{"compound": "diamond cubic silicon", "system": "Feᵢ, charge 0, spin 1, about Td symmetry, nucleus: Si with 4 Si at 2.36 Å, 5.94 Å from the atom with the most spin, mean of 12 alike", "method": "r2SCAN on HSE06 geometries", "remark": "the isotropic part lacks core polarization", "Fermi-contact hyperfine coupling a for silicon-29 [MHz]": 0.80, "²⁹Si anisotropic hyperfine parameter b (with A∥ = a + 2b) [MHz]": -0.12}